Simulation summary

According to HSEsol+SOC, AlIr₂ZrY (space group I-4m2) (under uniaxial strain of +1.2% in the [001] direction) has a D(E) averaged from about 0.2 eV below to about 0.2 eV above E_F of 0.474 states/eV per atom, a strain energy per atom of 1.268 meV atom⁻¹ and a uniaxial stress (tension positive) of 1.911 GPa.

According to PBEsol, K3TlBr4 (space group Pm-3m) has an optical birefringence (extraordinary minus ordinary) of 0.000.

At the PET-OMat-S (machine-learned potential) level, Mg₄Rb₂KCsAs₄ (space group I4mm) shows a Voigt–Reuss–Hill shear modulus of 15.23 GPa, a modulus of elasticity (Hill average) of 36.81 GPa, a stiffness matrix element C11 of 57.29 GPa, a stiffness matrix element C12 of 8.78 GPa, a stiffness matrix element C13 of 12.08 GPa and a stiffness matrix element C33 of 23.39 GPa.

According to PBEsol, BiCsTe₂ (space group R-3m) (remark: doubtful) has an ε(0) of 28.